ZrAu in Cmcm, on the lattice of ZrRh | AM05 | DOS within ~0.2 eV of EF: 0.979 states/eV per atom | avg. Fermi velocity vF: 2.658 10⁵ m/s
TiNbCoSi2 in I-4m2, at 7.5 GPa | PBEsol | DOS within ~0.2 eV of EF: 0.899 states/eV per atom | spin polarization around the Fermi energy: 8.87 % | maximum site-projected spin moment: 0.977 Bohr magnetons
Cu3Rh2Pt in P3m1 | HSE06 | DOS within ~0.2 eV of EF: 0.701 states/eV per atom
YNi3Au2 in P6/mmm | LDA | DOS within ~0.2 eV of EF: 0.857 states/eV per atom